First-principles data

At the ωB97M-V/C-PCM//B3LYP-D4 level, the aqueous Si(OSiH₃)₂(GeH₃)-GeH₃ + HO₂⁻ reaction (oxidation at the Si–Ge bond, cluster model of SiGe under native oxide) (3 further explicit waters, etchant at 1 mol/L, multistep oxidation) (remark: this method missed its lab check; the change with temperature is unreliable; rough, as its top isn't a saddle; ωB97M-V's barriers for Ge and SiGe are far above those from measured etch rates) shows a log10 of the Eyring rate per bond in s⁻¹ (80 °C, 1 mol/L of etchant) of 5.8.

At the ωB97M-V/C-PCM//B3LYP-D4 level, Ti-O bond breaking by HF₂⁻(aq) in TiO₂ modeled as a TiF₃-OTi(OH)₃ cluster (3 further explicit waters, etchant at 1 mol/L, a path on which the metal first binds the new group) (remark: this method missed its lab check; the change with temperature is unreliable; the metal has fewer neighbors than in many solids, so may react far more easily than its film; the metal may hold too few waters; ωB97M-V's barriers on metals are below measured ones; forms with a further bridge, which can be much lower, were left out) shows a log10 of the Eyring rate per bond in s⁻¹ (80 °C, 1 mol/L of etchant) of 5.9.

According to PBE0-D3(BJ)/SMD//B3LYP-D4, the aqueous oxidation of the Ge-Si bond of GeH2(SiH3)-SiH3 (a cluster model of SiGe) by peracetic acid with HF (3 further explicit waters, etchant at 1 mol/L, its parts already together, one-step oxidation) (remark: this method missed its lab check; the change with temperature is unreliable; ωB97M-V's barriers for Ge and SiGe are far above those from measured etch rates) has a log10 of the Eyring rate per bond in s⁻¹ (80 °C, 1 mol/L of preassociated etchant) of -2.9.

At the r²SCAN-D4/SMD//B3LYP-D4 level, the aqueous-phase hydrolysis of the Si-N linkage by H₃O⁺ in the Si(CH₂SiH₃)(OH)₂-NHSiH₃ cluster representing SiCN (3 further explicit waters, etchant at 1 mol/L, associative path) (remark: this method missed its lab check; the change with temperature is unreliable; ωB97M-V's Si-N barriers are far below those from measured etch rates) shows a log10 of the Eyring rate per bond in s⁻¹ (80 °C, 1 mol/L of etchant) of 5.0 and a log10 of the Eyring rate per bond in s⁻¹ (160 °C, 1 mol/L of etchant) of 4.5.

At the DLPNO-CCSD(T)/CBS//B3LYP-D4 plus ωB97M-V/SMD solvation level, the aqueous-phase oxidation of Si(OH)₃-SiH₃ (a model cluster for silicon) by HO₂⁻ at the Si-Si bond (2 further explicit waters, etchant at 1 mol/L, multistep oxidation) (remark: this method missed its lab check; the change with temperature is unreliable) shows a log10 of the Eyring rate per bond in s⁻¹ (80 °C, 1 mol/L of etchant) of 9.0.

At the ωB97M-V/C-PCM//B3LYP-D4 level, Ge-O bond breaking by H₂O₂(aq), without O-O scission, in GeO₂ modeled as a GeCl(OH)₂-OGeH₃ cluster (3 further explicit waters, etchant at 1 mol/L, associative path) (remark: this method missed its lab check; the change with temperature is unreliable) shows a log10 of the Eyring rate per bond in s⁻¹ (80 °C, 1 mol/L of etchant) of 4.4.

At the r²SCAN-D4/SMD//B3LYP-D4 level, water attack facilitated by H₃PO₄(aq) on the SiN_x model cluster Si(OH)₃-NHSi(OH)₃ with rupture of the Si–N bond (3 further explicit waters, etchant at 1 mol/L, associative path) (remark: this method missed its lab check; the change with temperature is unreliable; ωB97M-V's Si-N barriers are far below those from measured etch rates) shows a log10 of the Eyring rate per bond in s⁻¹ (80 °C, 1 mol/L of etchant) of 5.6 and a log10 of the Eyring rate per bond in s⁻¹ (160 °C, 1 mol/L of etchant) of 4.7.

At the r²SCAN-D4/SMD//B3LYP-D4 level, the cleavage of the Si-N bond in SiF₃-N(SiH₃)₂ (Si3N4 cluster model) by aqueous HF in the presence of HCl (3 further explicit waters, etchant at 1 mol/L, its parts already together, associative path) (remark: this method missed its lab check; the change with temperature is unreliable; ωB97M-V's Si-N barriers are far below those from measured etch rates) shows a log10 of the Eyring rate per bond in s⁻¹ (80 °C, 1 mol/L of preassociated etchant) of 5.2.

According to PBE0-D3(BJ)/SMD//B3LYP-D4, Si-Ge bond rupture by the HF₂⁻ anion in aqueous media for the native-oxide-capped SiGe cluster model Si(OSiH₃)₂(GeH₃)-GeH₃ (3 further explicit waters, etchant at 1 mol/L, associative path) (remark: this method missed its lab check; the change with temperature is unreliable; ωB97M-V's barriers for Ge and SiGe are far above those from measured etch rates) has a log10 of the Eyring rate per bond in s⁻¹ (80 °C, 1 mol/L of etchant) of 3.0.

At the PBE0-D3(BJ)/SMD//B3LYP-D4 level, the reaction of liquid water with Si(GeH₃)(OH)₂-H (a cluster model of SiGe) that breaks the Si-H bond (3 further explicit waters, in pure water, associative path) (remark: this method missed its lab check; the change with temperature is unreliable) shows a log10 of the Eyring rate per bond in s⁻¹ (80 °C, in pure water) of -1.6 and a log10 of the Eyring rate per bond in s⁻¹ (160 °C, in pure water) of -0.5.

At the ωB97M-V/C-PCM//B3LYP-D4 level, the aqueous cleavage of the Si-O bond of Si(OH)3-OH by HF with HCl (3 further explicit waters, etchant at 1 mol/L, its parts already together, associative path) (remark: this method missed its lab check; the change with temperature is unreliable) shows a log10 of the Eyring rate per bond in s⁻¹ (80 °C, 1 mol/L of preassociated etchant) of 2.3.

According to r²SCAN-D4/SMD//B3LYP-D4, the aqueous cleavage of the Si-H bond of Si(AsH2)(SiH3)(OH)-H (a cluster model of silicon with arsenic) by OH⁻ (3 further explicit waters, etchant at 1 mol/L, associative path) (remark: this method missed its lab check; the change with temperature is unreliable) has a log10 of the Eyring rate per bond in s⁻¹ (80 °C, 1 mol/L of etchant) of 4.3.

At the PBE0-D3(BJ)/SMD//B3LYP-D4 level, the aqueous cleavage of the Si-N bond of Si(OPO(OH)2)(OH)2-NHSiH3 (a cluster model of nitride in phosphoric acid) by HF with H3O⁺ (3 further explicit waters, etchant at 1 mol/L, its parts already together, associative path) (remark: this method missed its lab check; the change with temperature is unreliable; ωB97M-V's Si-N barriers are far below those from measured etch rates) shows a log10 of the Eyring rate per bond in s⁻¹ (80 °C, 1 mol/L of preassociated etchant) of 10.3.

According to DLPNO-CCSD(T)/CBS//B3LYP-D4 plus ωB97M-V/SMD solvation, aqueous Ge–H oxidation of germanium, modeled as a GeH(GeH₃)₂-H cluster, with H₂O₂ as the oxidant (3 further explicit waters, etchant at 1 mol/L, one-step oxidation) (remark: this method missed its lab check; the change with temperature is unreliable; B3LYP-D4 and ωB97M-V disagree, so the saddle may be misplaced; ωB97M-V's barriers for Ge and SiGe are far above those from measured etch rates) has a log10 of the Eyring rate per bond in s⁻¹ (80 °C, 1 mol/L of etchant) of -8.1.

At the PBE0-D3(BJ)/SMD//B3LYP-D4 level, the aqueous cleavage of the Si-O bond of Si(OH)F2-OSiH3 (a cluster model of SiO2) by HCl (3 further explicit waters, etchant at 1 mol/L, its parts already together, associative path) (remark: this method missed its lab check; the change with temperature is unreliable) shows a log10 of the Eyring rate per bond in s⁻¹ (80 °C, 1 mol/L of preassociated etchant) of -1.6.

At the r²SCAN-D4/SMD//B3LYP-D4 level, Ti–O bond cleavage in Ti(OH)₃-OTi(OH)₃ (a cluster model of TiO₂) by HBr in aqueous solution (3 further explicit waters, etchant at 1 mol/L, its parts already together, a path on which the metal first binds the new group) (remark: this method missed its lab check; the change with temperature is unreliable; the metal has fewer neighbors than in many solids, so may react far more easily than its film; the metal may hold too few waters; ωB97M-V's barriers on metals are below measured ones; forms with a further bridge, which can be much lower, were left out) shows a log10 of the Eyring rate per bond in s⁻¹ (80 °C, 1 mol/L of preassociated etchant) of 4.2.

According to PBE0-D3(BJ)/SMD//B3LYP-D4, the aqueous cleavage of the B-O bond of B(OH)2-OSi(OH)3 (a cluster model of borosilicate glass) by water (helped by H3PO4) (3 further explicit waters, etchant at 1 mol/L, associative path) (remark: this method missed its lab check; the change with temperature is unreliable) has a log10 of the Eyring rate per bond in s⁻¹ (80 °C, 1 mol/L of etchant) of 3.6 and a log10 of the Eyring rate per bond in s⁻¹ (160 °C, 1 mol/L of etchant) of 3.3.

At the r²SCAN-D4/SMD//B3LYP-D4 level, the Ge(OH)₃-OSi(OH)₃ + H₃O⁺ acid hydrolysis reaction (aqueous, Ge-O cleavage, SiGe oxide cluster model) (3 further explicit waters, etchant at 1 mol/L, associative path) (remark: this method missed its lab check; the change with temperature is unreliable; probably too high, as the hydronium must stay beside the bond) shows a log10 of the Eyring rate per bond in s⁻¹ (80 °C, 1 mol/L of etchant) of 2.6 and a log10 of the Eyring rate per bond in s⁻¹ (160 °C, 1 mol/L of etchant) of 2.3.

According to LC-ωPBE-D3(BJ)/SMD//B3LYP-D4, the aqueous cleavage of the In-O bond of In(OH)2(H2O)-OZn(OH)(H2O)2 (a cluster model of an oxide of In, Ga, Zn or Sn, such as IGZO or ITO) by HCl (3 further explicit waters, etchant at 1 mol/L, its parts already together, a path on which the metal first binds the new group) (remark: this method missed its lab check; the change with temperature is unreliable; the metal has fewer neighbors than in many solids, so may react far more easily than its film; the metal may hold too few waters; ωB97M-V's barriers on metals are below measured ones; forms with a further bridge, which can be much lower, were left out) has a log10 of the Eyring rate per bond in s⁻¹ (80 °C, 1 mol/L of preassociated etchant) of 8.9.

At the r²SCAN-D4/SMD//B3LYP-D4 level, the aqueous cleavage of the Si-O bond of Si(OSiH3)3-OSiH3 (a cluster model of SiO2) by F⁻ (3 further explicit waters, etchant at 1 mol/L, associative path) (remark: this method missed its lab check; the change with temperature is unreliable) shows a log10 of the Eyring rate per bond in s⁻¹ (80 °C, 1 mol/L of etchant) of 0.0.

At the LC-ωPBE-D3(BJ)/SMD//B3LYP-D4 level, the aqueous cleavage of the Ti-N bond of Ti(OOH)(OH)2-NHTi(OH)3 (a cluster model of titanium nitride in peroxide) by HF2⁻ (3 further explicit waters, etchant at 1 mol/L, a path on which the metal first binds the new group) (remark: this method missed its lab check; the change with temperature is unreliable; the metal has fewer neighbors than in many solids, so may react far more easily than its film; the metal may hold too few waters; ωB97M-V's barriers on metals are below measured ones; forms with a further bridge, which can be much lower, were left out) shows a log10 of the Eyring rate per bond in s⁻¹ (80 °C, 1 mol/L of etchant) of 6.7.

According to PBE0-D3(BJ)/SMD//B3LYP-D4, the aqueous oxidation of the Si-Si bond of SiH2(OH)-SiH2OH (a cluster model of silicon) by peracetic acid (3 further explicit waters, etchant at 1 mol/L, multistep oxidation) (remark: this method missed its lab check; the change with temperature is unreliable) has a log10 of the Eyring rate per bond in s⁻¹ (80 °C, 1 mol/L of etchant) of 2.2.

At the ωB97M-V/C-PCM//B3LYP-D4 level, the attack of H₃PO₄(aq) that breaks the Si–N bond of Si(NH₂)₂(OH)-NHSiH₃ (a cluster representing silicon nitride) (3 further explicit waters, etchant at 1 mol/L, associative path) (remark: this method missed its lab check; the change with temperature is unreliable; probably overstates the barrier, as another protonated group would leave first; ωB97M-V's Si-N barriers are far below those from measured etch rates) shows a log10 of the Eyring rate per bond in s⁻¹ (80 °C, 1 mol/L of etchant) of 4.5 and a log10 of the Eyring rate per bond in s⁻¹ (160 °C, 1 mol/L of etchant) of 5.9.

According to ωB97M-V/C-PCM//B3LYP-D4, the aqueous cleavage of the Si-Si bond of SiF-Si across the dimer of a nine-atom cage cut from Si(100) and capped with H (a cluster model of silicon) by water (3 further explicit waters, in pure water, direct path with no adduct) (remark: this method missed its lab check; the change with temperature is unreliable; a lower path may exist) has a log10 of the Eyring rate per bond in s⁻¹ (80 °C, in pure water) of -3.3 and a log10 of the Eyring rate per bond in s⁻¹ (160 °C, in pure water) of -1.9.

According to LC-ωPBE-D3(BJ)/SMD//B3LYP-D4, water attack facilitated by H₃PO₄(aq) on the SiN_x model cluster Si(OH)₃-N(SiH₃)₂ with rupture of the Si–N bond (3 further explicit waters, etchant at 1 mol/L, associative path) (remark: this method missed its lab check; the change with temperature is unreliable; ωB97M-V's Si-N barriers are far below those from measured etch rates) has a log10 of the Eyring rate per bond in s⁻¹ (80 °C, 1 mol/L of etchant) of -0.6 and a log10 of the Eyring rate per bond in s⁻¹ (160 °C, 1 mol/L of etchant) of -0.2.

At the LC-ωPBE-D3(BJ)/SMD//B3LYP-D4 level, the Zr(OH)₃-NH₂ + H2O reaction (aq, Zr–N cleavage, cluster model of oxidized Zr nitride surface) (3 further explicit waters, in pure water, hydrolysis) (remark: this method missed its lab check; the change with temperature is unreliable; the metal has fewer neighbors than in many solids, so may react far more easily than its film; the metal may hold too few waters; ωB97M-V's barriers on metals are below measured ones) shows a log10 of the Eyring rate per bond in s⁻¹ (80 °C, in pure water) of 5.6 and a log10 of the Eyring rate per bond in s⁻¹ (160 °C, in pure water) of 6.9.

At the LC-ωPBE-D3(BJ)/SMD//B3LYP-D4 level, Ti–O bond cleavage in Ti(OH)₂F-OTi(OH)₃ (a cluster model of TiO₂) by H₃PO₄ in aqueous solution (3 further explicit waters, etchant at 1 mol/L, a path on which the metal first binds the new group) (remark: this method missed its lab check; the change with temperature is unreliable; rough, as its top isn't a saddle; the metal has fewer neighbors than in many solids, so may react far more easily than its film; the metal may hold too few waters; ωB97M-V's barriers on metals are below measured ones; forms with a further bridge, which can be much lower, were left out) shows a log10 of the Eyring rate per bond in s⁻¹ (80 °C, 1 mol/L of etchant) of 5.4 and a log10 of the Eyring rate per bond in s⁻¹ (160 °C, 1 mol/L of etchant) of 6.8.

According to PBE0-D3(BJ)/SMD//B3LYP-D4, Si-O bond breaking by F⁻(aq) in SiO₂ modeled as a Si(OSiH₃)(OH)F-OSiH₃ cluster (3 further explicit waters, etchant at 1 mol/L, associative path) (remark: this method missed its lab check; the change with temperature is unreliable) has a log10 of the Eyring rate per bond in s⁻¹ (80 °C, 1 mol/L of etchant) of 0.8.

According to r²SCAN-D4/SMD//B3LYP-D4, the aqueous cleavage of the P-O bond of [PH(O)2-OCH2CH3]⁻ by acid hydrolysis with H3O⁺ (3 further explicit waters, etchant at 1 mol/L, direct path with no adduct) (remark: this method missed its lab check; the change with temperature is unreliable) has a log10 of the Eyring rate per bond in s⁻¹ (80 °C, 1 mol/L of etchant) of -3.2 and a log10 of the Eyring rate per bond in s⁻¹ (160 °C, 1 mol/L of etchant) of -2.0.

According to LC-ωPBE-D3(BJ)/SMD//B3LYP-D4, V–O bond cleavage in VO(OH)₂-OVO(OH)₂ (a cluster model of V₂O₅) by HF in aqueous solution (3 further explicit waters, etchant at 1 mol/L, a path on which the metal first binds the new group) (remark: this method missed its lab check; the change with temperature is unreliable; the metal has fewer neighbors than in many solids, so may react far more easily than its film; the metal may hold too few waters; ωB97M-V's barriers on metals are below measured ones; forms with a further bridge, which can be much lower, were left out) has a log10 of the Eyring rate per bond in s⁻¹ (80 °C, 1 mol/L of etchant) of 3.1.

At the PBE0-D3(BJ)/SMD//B3LYP-D4 level, Ge(OH)₃-H oxidation at the Ge-H bond (oxidant: AcOOH, solvent: water) (3 further explicit waters, etchant at 1 mol/L, multistep oxidation) (remark: this method missed its lab check; the change with temperature is unreliable; B3LYP-D4 and ωB97M-V disagree, so the saddle may be misplaced; ωB97M-V's barriers for Ge and SiGe are far above those from measured etch rates) shows a log10 of the Eyring rate per bond in s⁻¹ (80 °C, 1 mol/L of etchant) of -4.9.

At the r²SCAN-D4/SMD//B3LYP-D4 level, Cl₂-induced Ge–Ge bond oxidation in a GeH₂(GeH₃)-GeH₃ cluster modeling elemental Ge under aqueous conditions (3 further explicit waters, etchant at 1 mol/L, one-step oxidation) (remark: this method missed its lab check; the change with temperature is unreliable; ωB97M-V's barriers for Ge and SiGe are far above those from measured etch rates) shows a log10 of the Eyring rate per bond in s⁻¹ (80 °C, 1 mol/L of etchant) of 2.3.